DFT results

Q: What does N12 give for AlCd$_{2}$LiSe$_{4}$ in I$\bar{4}$2m?
A: The low-frequency dielectric constant is 9.2.

Q: What does GGA-PBEsol give for CaSb$_{2}$SnO$_{6}$ in R3?
A: The low-frequency dielectric constant is 10.4.